Calculations on Cu at the Σ7 (321)[-111] symmetric tilt grain boundary in bcc Mo (one solute atom per 0.93 nm²) with RPBE (remark: the same calculation in r2SCAN missed its lab check) yield a solute binding energy at the most stable site relative to a substitutional site in bulk Mo, negative if bound of -0.86 eV.

With DFT-r2SCAN, we obtain for Cl at the coincidence interface of Mo(110) with Ta-terminated WC-type TaN(0001) (substituting for Mo 0.9 Å from the interface plane, one solute atom per 1.05 nm², matched at 15:14 surface cells, rotated by 0.4°, TaN strained by 1.4% and -0.7%) (remark: not checked against measurements; an idealized interface, with no sites tried inside the TaN) a segregation energy from substitutional solution in bulk molybdenum (negative when the solute is bound) of -0.48 eV.

With DFT-r2SCAN, we obtain for Co at the coincidence interface of Mo(110) with O-terminated α-quartz SiO2(0001) (substituting on the most compressed Mo site, one solute atom per 1.19 nm², matched at 17:6 surface cells, rotated by 4.7°, SiO2 strained by -0.9% and -4.3%) (remark: not checked against measurements; an idealized interface, with no sites tried inside the SiO2; the partner has distorted) a segregation energy from substitutional solution in bulk molybdenum (negative when the solute is bound) of -0.37 eV.

With DFT-r2SCAN, we obtain for W segregated to the coincidence interface between Mo(110) and TiN(001) (solute on the most open Mo site, one per 0.84 nm², 12:10 cell match, 26.2° rotation, TiN strain -1.9% and -4.1%) (remark: not checked against measurements; an idealized interface, with no sites tried inside the TiN) a segregation energy from substitutional solution in bulk molybdenum (negative when the solute is bound) of 0.25 eV.

Calculations on the Ti atom at the Mo/Ta coincidence interface with Mo(110) ∥ bcc Ta(110) (area per solute 0.63 nm², surface cell ratio 9:8, relative rotation 19.5°, residual Ta strain 1.1% / 1.1%) with DFT-PBEsol (remark: not checked against measurements; an idealized interface, with no sites tried inside the Ta; an atom of the conductor has entered the other material) yield a solute binding energy at the most stable site relative to a substitutional site in bulk Mo, negative if bound of 0.12 eV.